Computed values

PBEsol run on Cs4RhCuC4 (P-3m1), (11-20) biaxial strain, ε = +4.5% finished: average volume per atom = 29.4 Å³ per atom